{"compound": "N1 Zr1", "space_group": "Fm3̄m, cubic", "system": "B_N at the (111) CTB with a cation twin plane", "method": "PBEsol on r2SCAN geometries", "remark": "not checked against measurements; the reference site may not be converged", "segregation energy (on the site nearest the fault plane, negative if bound) [eV]": 0.001, "segregation energy (on the lowest site near the fault, negative if bound) [eV]": -0.063}